Ba3SiBr2 in Immm; PET-MAD-S 1.6 (machine-learned potential); bulk modulus K 23 GPa
SnGeO4 in I41/amd; rigid-ion Morse (force field); c44 59.57 GPa; ν_VRH 0.364; polycrystalline longitudinal elastic wave velocity v_l 6.756 km/s; polycrystalline shear wave velocity 3.122 km/s; θ_D from elastic constants 461.4 K
PbZrO3 in P4mm, lattice fixed to that of PbSnO3; HSE06@PBE; theoretical band gap 3.2 eV
MgSc3Pt2 in P4/mmm; DFT (r2SCAN); c33 103.4 GPa; c44 53.98 GPa; ν_VRH 0.282; polycrystalline longitudinal elastic wave velocity v_l 4.422 km/s; polycrystalline shear wave velocity 2.435 km/s; θ_D from elastic constants 301.4 K
InSnO3 in P-31m, (0001) biaxial strain, ε = -1.6%; mTASK; median photon energy of the optical transitions 8.386 eV
Zr6MoWN12 in Cm, +1.5% uniaxial strain along [010]; DFT (r2SCAN); lattice constant a 10.88 Å; lattice constant b 8.718 Å; cell parameter along the c axis 5.307 Å; density 6.565 g/cm3; average nearest-neighbor distance 1.985 Å; minimum distance from Mo to its nearest neighbors 1.834 Å
VSn2O6 in P42/mnm; DFT (r2SCAN) (remark: not the ground state); strong-absorption edge at α = 10 × 10⁴ cm⁻¹ 2.776 eV; 589 nm reflectivity 18.72 %; index of refraction n for 589 nm light 2.525; k at 589 nm 0.001; index of refraction n for 193 nm light 1.869; k at 193 nm 1.186
YGaH6 in Fm-3m; DFT (PBEsol); theoretical E_g^dir 2.609 eV
PtAg3 in Pm-3m; PET-OMat-S (machine-learned potential) (remark: without LO-TO splitting); highest phonon wavenumber at q = 0 (without LO–TO splitting) 172 cm-1
TiPt3 in Pmmn, lattice fixed to that of TiAu3; MS0 (remark: doubtful: the average over energy may be far from the value at the Fermi level itself, and can even change the other way); near-Fermi-level density of states (DOS, window half-width ≈ 0.2 eV) 0.570 states/eV per atom
C6H10Br2HgN2S4 in P-1, pressure: 1.5 GPa; DD-PBE0; theoretical E_g^dir 4.919 eV
Ta3NiGe2Si2 in Pmm2; MACE-MPA-0 (machine-learned potential) (remark: doubtful: it relaxed to a cell whose proportions differ from the given one's by over 8%); heat of formation -0.2 eV/atom
H4MnSb3NS6 in R3, on the lattice of H4MnAs3NS6; hybrid DFT (HSE06); theoretical band gap 2.0 eV
Ba4N2BrI in R-3m; DFT (PBEsol); average electron effective mass 0.54 m0
Al6Te2Se3S in P3m1; HSE06+D3(BJ); theoretical E_g^dir 2.309 eV; hole effective mass (harmonic mean over directions) 0.323 m0
MnTe2 in R-3m, (0001) biaxial strain, ε = -1.6%; rev-vdW-DF2; strain along the (0001) plane normal 1.912 %
Ni3Ag in Pmm2; DFT-LDA; heat of formation 0.2 eV/atom
KNiRhCl6 in P312; rMGGAC; maximum spin magnetic moment on a single atom 1.660 Bohr magnetons
Cu4ZnCdGe2S2Se6 in Cm; CHGNet 0.3.0 (machine-learned potential); cell volume per atom 22 Å3/atom
PbCdF4 in P4/mmm; DFT (PBEsol); cell volume per atom 15 Å3/atom
In4NAs3 in P3m1; r2SCAN+rVV10; near-Fermi-level density of states (DOS, window half-width ≈ 0.2 eV) 0.076 states/eV per atom
Li2PtH6 in Fm-3m, +2% uniaxial strain along [110]; hybrid DFT (HSE06); theoretical band gap 3.8 eV
Al3In2N5 in Immm; DFT (r2SCAN) (remark: without LO-TO splitting); highest phonon wavenumber at q = 0 (without LO–TO splitting) 748 cm-1
TiRuAl in Amm2, +1.5% uniaxial strain along [001]; r2SCAN+rVV10; near-Fermi-level density of states (DOS, window half-width ≈ 0.4 eV) 0.930 states/eV per atom
K2TaBr6 in Fm-3m; DFT-LDA; theoretical band gap 0.0 eV
Ga5Al3Sb6As2 in Cm; PET-OMat-S (machine-learned potential); heat of formation -0.2 eV/atom
NbW2Ge2Si4 in Fmm2; r2SCAN+D3(BJ) (remark: doubtful: it includes the strain energy of another functional's geometry); heat of formation -0.3 eV/atom
Sn2TeO5 in P-421c; hybrid DFT (HSE06); theoretical band gap 2.0 eV
Ni5IrGe3 in Amm2; DFT (PBEsol); near-Fermi-level density of states (DOS, window half-width ≈ 0.2 eV) 0.395 states/eV per atom
In2GaAlAs4 in R3m; DFT (r2SCAN); theoretical E_g^dir 0.397 eV
SrCu in P63/mmc; DFT (PBEsol); lattice constant a 4.251 Å; cell parameter along the c axis 15.22 Å; density 4.217 g/cm3; average nearest-neighbor distance 2.799 Å
GdY3Ga4O12 in Pm; DFT (PBEsol); total magnetic moment per atom 0.3 μB per atom